* monoclinic (P21/c) Hf0.5Zr0.5O2 with Er on 6.25% of the cation sites and compensating vacancies on 1.56% of the O sites, clamped to the polar phase's (111) plane at +2% biaxial strain, in its own lowest orientation, one quasi-random Hf15Zr15Er2O63 cell: LDA (remark: not checked against measurements) film energy relative to the polar orthorhombic phase (Pca2_1) film -2.6 meV per formula unit
* gaseous ReI, name: rhenium monoiodide: binary-encounter-Bethe (BEB) theory on G0W0 levels//ωB97X-D3(BJ) (remark: not checked against measurements; a ground state's spin is unsure) total electron-impact ionization cross section at 50 eV 12.1 Å², total electron-impact ionization cross section at 70 eV 11.9 Å², total electron-impact ionization cross section at 100 eV 11.0 Å², total electron-impact ionization cross section at 200 eV 8.19 Å², total electron-impact ionization cross section at 500 eV 4.60 Å², total electron-impact ionization cross section at 1000 eV 2.74 Å²
* single Br atom inserted into amorphous MoN, mean of the per-cell values: r²SCAN on a learned potential's geometries (remark: a learned potential made the glass; too high, as those sites weren't relaxed in DFT) median site-energy offset above the most stable site, excluding it 5.46 eV
* In-Zn-O in the amorphous phase (In:Zn at. ratio 1:1), 15 O atoms (those within 4 Å of the defect) at an O vacancy with one H 2.2 Å away (charge -1; as H on metal; the missing O was bonded to 2 In and 1 Zn; the metals nearest to the vacant site are In at 1.6 Å, In at 1.8 Å, Zn at 2.3 Å, In at 3.2 Å and In at 3.3 Å): r²SCAN (remark: not checked against measurements; a learned potential made the glass; the structure isn't a minimum in HSE06; it may ionize in a larger cell; metals trap two of the electrons, and in HSE06 such forms are almost never as stable as charge +1; without the cell's charged background, about 0.2 eV higher per unit of positive charge) average defect-induced change in the initial-state O 1s binding energy of the same atoms -0.04 eV
* the reaction WOCl4(g) + 10 SiH3Cl(g) → WSi2(s) + 7 SiCl2(g) + SiO(g) + 15 H2(g): CCSD(T) with measured sublimation enthalpies and rev-vdW-DF2's formation energy of the solid enthalpy of reaction at 298 K 7.61 eV
* interstitial H near the SiO2/4H-SiC interfaces on both polar faces (model 3), Si-face (0001) 4H-SiC/a-SiO2 interface 1, 5.0 Å on the SiO2 side, bonded to 1 O in the +1 state and to 1 Si in the -1 state: r²SCAN (remark: one site in one model; the same calculation in HSE06 missed its lab check) Hubbard U of the defect level, U_eff, with q = 0 as the middle charge state -1.12 eV
* Ga-Zn-O in the amorphous phase (Ga:Zn at. ratio 5:1), O atom (neighbours Ga at 1.87 Å (which has 4 O), Ga at 1.88 Å (4 O), Ga at 1.91 Å (3 O); 2.73 Å from the defect) at interstitial H (charge -1; as H on metal; nearest metals Ga at 1.6 Å, Zn at 2.2 Å, Zn at 2.8 Å, Ga at 2.9 Å and Ga at 3.0 Å): r²SCAN ΔSCF (remark: not checked against measurements; a learned potential made the glass; usually not the lowest form at this charge; without the cell's charged background, about 0.2 eV higher per unit of positive charge) XPS chemical shift ΔEb of the O 1s level relative to its mean in the defect-free film 0.73 eV
* 4H-SiC (space group P63mc), Ge on Si's site next to a vacancy of C, on the hexagonal site of Si and the quasi-cubic site of C, net spin 1 μB at charge -1 and 0 μB at charge -2: DD-r²SCAN (remark: such values missed their lab check) vertical optical transition energy for electron ionization at q = -2 1.22 eV, vertical transition energy for radiative hole capture, initial charge state -2 2.28 eV
* a-InGaZnO (In:Ga:Zn = 10:1:1), In atom (with a share of the trapped electrons; neighbours O at 2.16, 2.22, 2.26 and 2.28 Å; nearest metal In at 2.87 Å; 1.91 Å from the defect) at an O vacancy with one H 2.3 Å away (charge -1; as H on metal; the missing O was bonded to 3 In; the metals nearest to the vacant site are In at 1.5 Å, In at 1.9 Å, In at 2.3 Å, In at 3.1 Å and In at 3.5 Å): LAK on r²SCAN geometries (remark: such values missed their lab check, which had only other elements; a learned potential made the glass; it may ionize in a larger cell; metals trap two of the electrons, and in HSE06 such forms are almost never as stable as charge +1; the sign means little, as η is near 1) QCC C_Q for In-115 321 MHz, quadrupolar asymmetry parameter ηQ 0.95
* a-InGaZnO (In:Ga:Zn = 4:2:3), O atom (neighbours Zn at 1.90 Å (which has 4 O), Zn at 1.95 Å (4 O), In at 2.20 Å (5 O), In at 2.32 Å (6 O); 2.52 Å from the defect) at an O vacancy with one H 3.4 Å away (charge -1; as H on metal; the missing O was bonded to 1 In, 1 Ga and 2 Zn; the metals nearest to the vacant site are In at 1.4 Å, In at 2.1 Å, In at 2.1 Å, Zn at 3.0 Å and Ga at 3.4 Å): r²SCAN (remark: not checked against measurements; a learned potential made the glass; metals trap two of the electrons, and in HSE06 such forms are almost never as stable as charge +1; without the cell's charged background, about 0.2 eV higher per unit of positive charge; with the core hole its sign may differ) initial-state oxygen 1s core-electron binding energy minus its mean value in the film without defects -0.28 eV, defect-induced initial-state shift in the O 1s binding energy of the same atom -0.61 eV
* gas-phase ion-pair formation e⁻ + AlMe2(OtBu) → AlMe(OtBu)⁺ + CH3⁻ + e⁻: CCSD(T)//ωB97X-D3(BJ) (remark: not checked against measurements) thermochemical threshold at 0 K 9.68 eV
* monoclinic zirconium oxide, Cl_{O}-Si_{Zr} complex, charge +1, at a 3-fold site of O, C1 symmetry, atom: the defect's Si, with 5 O and 1 Cl as neighbours: PBEsol at r²SCAN's lattice highest local vibrational mode (LVM) frequency with only this atom allowed to move 510 cm⁻¹
* antipolar orthorhombic (Pbca) Hf0.5Zr0.5O2 with Sr on 3.12% of the cation sites and compensating vacancies on 1.56% of the O sites, clamped to the polar phase's (001) plane at -3% biaxial strain, in its own lowest orientation, one quasi-random Zr16Hf15SrO63 cell: HSE06 on r²SCAN+rVV10 geometries (remark: not checked against measurements) theoretical bandgap (counting any defect levels) 5.61 eV
* MoS2 (space group P63/mmc), 2H polytype, in shear on (10-10) along [-12-10], other stresses relaxed: rev-vdW-DF2 (remark: the same calculation in r2SCAN+rVV10 missed its lab check; in r2SCAN+rVV10 an instability sets in before the peak) theoretical strength in shear τth (first local maximum of the Cauchy stress) 10.4 GPa
* reaction Ru(PhEt)(chd)* + O* → Ru(chd)* + cyclo[C(CH2CH3)CH(O)CHCHCHCH]* on Ru(10-15) precovered with 5.9 O per nm², 1.69 nm² cell, PhEt: ethylbenzene, chd: 1,3-cyclohexadiene: optB88-vdW//rev-vdW-DF2 (remark: the same calculation in rev-vdW-DF2 missed its lab check on clean surfaces' barriers; the layer rearranges into a higher form than its reference, and a lower one may exist; the search may have missed a lower arrangement of the layer; the clean surface's value is doubtful; the barrier may be too low, as DFT didn't follow the whole path; the clean surface was searched harder than the layer; only an estimate, as no saddle converged; the clean surface's cell may differ in width) change in transition-state energy from the clean surface, with both energies relative to the gas 1.65 eV
* bare W(110), surface W atom (bonded to 10 W, and to W of the adsorbate; level with the adsorbate-free surface's top heavy atom; one of 2 alike) beside reacted WOCl4 (split into ClOW (on W) and 3 × Cl (on W)), coverage 0.88 per nm²: r²SCAN+rVV10 (remark: other products may be lower) smallest bonded W–W distance 2.68 Å, maximum W–W bond length 3.20 Å, W–W bond distance to the adsorbed species 2.54 Å
* a-InGaZnO (In:Ga:Zn = 2:3:1), O atom (bonded to 2 Ga and 1 Zn; 3.21 Å from the defect) at an O vacancy holding two H (charge +2; as one H on metal and a hydroxyl; the missing O was bonded to 1 In, 2 Ga and 1 Zn; nearest metals Ga at 1.8 Å, Ga at 2.3 Å, In at 2.4 Å, Zn at 2.8 Å and Ga at 3.4 Å): r²SCAN (remark: such values missed their lab check; a learned potential made the glass) C_Q(¹⁷O) 5.69 MHz, quadrupolar asymmetry parameter ηQ 0.48
* an extra Ni atom in silicon-rich hydrogenated amorphous silicon nitride (SiN:H) with 13% H, charge +2, Fermi level at mid-gap, mean over cells' lowest sites: DD-PBE0 on r²SCAN geometries (remark: not checked against measurements; the glass is a bond-switching model; the glass settled further in some cells) insertion energy relative to an isolated Ni atom -0.61 eV
* a-SiO2 (4.1 OH/nm²), etch step (*O)3SiF + HCl(g) + NH3(g) → (*O)2SiClF + *OH + NH3(g) (HCl breaking the Si-O back bond, with NH3 as the proton's relay), Si site with initial bond lengths Si-F 1.58 Å and Si-O 1.60, 1.61, 1.63 Å, breaking the 1.63 Å bond, 1.45 nm² cell: r²SCAN+rVV10 (remark: not checked against measurements; one patch of a glass that a learned potential made; one site of one small amorphous model; the reference surface relaxed to a lower form; the surface is metastable, as it has a lower form) reaction energy ΔEr (free reactants → free products) -0.70 eV, ΔE on going from isolated reactants to isolated products at the preferred site among those tested -0.75 eV, energy of the adsorbed products relative to the separated reactants -1.68 eV, E_des of the gaseous product 0.98 eV
* an adlayer of atomic Ni on Ni/Si-terminated NiSi(010) (axes b < a < c), 1.16 nm² cell: rev-vdW-DF2 (remark: not checked against measurements; the surface itself rearranges; may be far too high, as forms that rebuild the surface were set aside) mean energy of formation per adsorbate from Ni(s) at 17.3 per nm² -0.05 eV
* beta-Si3N4 (space group P63/m), Tc on Si's site, net spin 2 μB at charge -3 and 3 μB at charge -4, in a metastable form at charge -3: HSE06 (remark: one charge is never the lowest (negative U); a lower electronic state was found; an unsure charge correction; one vibration describes it poorly; such values missed their lab check) SHR in charge state -3, from the geometry of charge state -4 24, ħω_eff, charge state q = -3, along the -3/-4 configuration coordinate 51 meV, SHR in charge state -4, from the geometry of charge state -3 20, ħω_eff, charge state q = -4, along the -3/-4 configuration coordinate 56 meV, full width at half maximum of the emission band at 0 K for electron capture at charge -3 0.45 eV, PL FWHM (0 K, hole capture, initial charge -4) 0.45 eV
* HF-modified H-Si(111) (originally one H on each top Si, 1.7 HF/nm² added), recoil ejection of Si from the surface, kick along the outward normal to the Si atom and not to its ligands, which has 1 Si-Si, 2 Si-F and 1 Si-H bonds to the surface or its ligands and lies 0.65 Å below the highest atom, 1.15 nm² cell at 0 K, one trajectory after a recoil of 5.19 eV, the departing fragment being the kicked atoms with any ligands that hung on them, less any that have broken away: r²SCAN molecular dynamics (remark: may be off, as the trajectory didn't conserve energy well) highest inward force on the departing fragment 1.70 eV/Å, upward displacement of the departing fragment at the peak retarding force 0.25 Å
* clean Rh(111) surface, C atom (bonded to H, 2 C and Ru; one of 4 alike) of intact adsorbed Ru(EtCp)2, adsorbed at an areal density of 1.01/nm²: r²SCAN on r²SCAN+rVV10 geometries (remark: partly dissociated, with a bond stretched by over 18%) atoms-in-molecules (AIM) charge on C in the ground state -0.08 e, Bader atomic charge q(C) in the core-hole final state, hole charge counted -1.23 e, gain in QTAIM electron population of the adsorbate due to the core hole (exaggerates the charge transfer) 0.86, max–min spread in initial-state C 1s chemical shifts among like atoms 0.06 eV
* ClF3 adsorbed on bare hexagonal La2O3(0001), coverage 0.83 per nm², reacted: split into FCl (on La) and 2 × F (on La), 2 Cl-F bonds opened: HSE06-D3//r²SCAN+rVV10 (remark: not checked against measurements; other products may be lower) ΔE_ads, reactive, from the gas phase (exothermic < 0) -4.49 eV
* SrF2 bulk (space group Fm-3m), etch reaction SrF2(s) + PMe3(g) → SrF2(PMe3)(g): rev-vdW-DF2//r²SCAN+rVV10 (remark: only r2SCAN+rVV10 has a lab check's verdict) ΔE_overall per atom removed 3.49 eV
* (001)-oriented polar orthorhombic Hf0.5Zr0.5O2 (space group Pca2_1) between short-circuited zirconium-terminated ZrB2(0001) electrodes, thickness = 8 cation planes, ordered alloy configuration, misfit strain applied to the AlB2-type ZrB2 electrodes, abrupt interfaces and a single domain assumed, polarization w.r.t. nonpolar cubic fluorite: RPBE on r²SCAN+rVV10 geometries (remark: the same calculation in r2SCAN+rVV10 missed its lab check; includes any change in the interface's bonding) change in electron Schottky barrier height on polarization reversal (P away from minus toward the electrode) 0.66 eV
* OC(O)CC(O)O(ads) → CC(O)O(ads) + CO2(ads) on Ir(100): rev-vdW-DF2 breaking C–C bond length in the transition state 2.08 Å, imaginary frequency of the transition state (magnitude, rigid slab) 370 cm⁻¹, q_Bader(ads) at the TS -1.10 e, change in forward activation energy on including zero-point energy -0.06 eV
* gas-phase dissociative ionization e⁻ + As(SMe)3 → As(SMe)2 + SMe⁺ (rearranged) + 2 e⁻: PBE0-D3(BJ)//ωB97X-D3(BJ) (remark: not checked against measurements) thermochemical threshold at 0 K 10.45 eV
* PZT 50/50 (Pb2ZrTiO6) (space group No. 160), Ir_{Ti}: DD-RSH-CAM minimum stable charge state -5 e
* Si2N2O (space group Cmc21), B on Si's site next to O on N's site, charge -1, spin 1/2, about C1 symmetry, nucleus: B with 1 O at 1.44 Å, 2 N at 1.54 Å and 1 Si at 2.27 Å, part of the defect and with the most spin: PBEsol on HSE06 geometries (remark: this charge is never the stable one) a_iso(¹¹B) 108 MHz, b(¹¹B) (A∥ = a + 2b) 30.7 MHz, boron-11 quadrupole coupling constant (QCC) -0.30 MHz, net unpaired spin inside the atomic Voronoi polyhedron 0.457 electrons
* bare α-Al2O3(0001), reaction SiH(NMe2)3 → SiH(NMe2)2* + NMe2* (dissociative adsorption), slab area 1.37 nm² per cell: rev-vdW-DF2//r²SCAN+rVV10 (remark: r2SCAN+rVV10 missed its lab check on barriers) Ea (from the adsorbed state) 0.46 eV, transition-state energy relative to the separated reactants -1.80 eV
* HfSiO4 (space group I41/amd), interstitial N: DD-RSH-CAM (remark: a lower state may be missing; an unsure finite-size correction; the carriers may be the host's own; a charge may not be stable; the guest may have taken a host atom's site; this method missed its lab check) trap level Et − Ev (5+/3+) 1.48 eV, trap depth Ec − Et (5+/3+) 7.42 eV